DFT results

* freestanding Hf0.5Zr0.5O2 membrane with (010) faces and 4 cation layers, derived from the monoclinic P21/c polymorph, Hf and Zr in alternate planes, bare: r2SCAN+rVV10 (remark: not checked against measurements; the film left that phase as it relaxed, and what it became depends on the search; the k-mesh can miss a band edge) E_vac − E_VBM averaged over both surfaces 8.36 eV, mean electron affinity of the two faces 4.03 eV, calculated band gap (counting any surface states) 4.33 eV
* vacuum-separated ZrO2 (011) slab containing 8 cation planes and constructed from the non-centrosymmetric orthorhombic structure (space group Pca2_1), polar axis c, with 1 × (O replaced by N on the positive face and H⁺ added on the negative face) per 38 Å² cell: HSE06 on r2SCAN+rVV10 geometries (remark: this method missed its lab check; sensitive to the arrangement of H; the k-mesh can miss a band edge) ionization energy from the bulk VBM at the positive polar surface 7.00 eV, depth of the bulk valence band maximum below the vacuum level of the negative polar face 6.73 eV
* a free-standing (001) film of 6 cation layers cut from θ (C2/m) Al2O3, indexed on a 11.8 × 2.9 × 5.6 Å cell, 2×1 cell, with 5 H2O taken up on each face per 34 Å² cell: one-shot HSE06 on r2SCAN+rVV10 orbitals and geometries (remark: this method missed its lab check; some molecules are loosely bound and turn easily; sensitive to the arrangement of H; the k-mesh can miss a band edge) ionization energy (IE) from the bulk VBM to the mean vacuum level of the two faces 7.28 eV
* unsupported 5-cation-layer HfO2 (111) slab cleaved from the centrosymmetric orthorhombic Pbcn phase, indexed on a 4.9 × 5.7 × 5.2 Å cell, with 2 × (O replaced by NH) on each face per 48 Å² cell: one-shot HSE06 on r2SCAN+rVV10 orbitals and geometries (remark: not checked against measurements; it may have no barrier to the lower form; sensitive to the arrangement of H; only metastable; the k-mesh can miss a band edge) ionization potential (IP) at the face with the higher vacuum level 6.36 eV, ionisation energy on the lower-vacuum-level side 6.02 eV, EEA on the high-vacuum-level side of the film 1.64 eV, electron affinity relative to the lower of the film's two vacuum levels 1.30 eV, calculated band gap (counting any surface states) 4.73 eV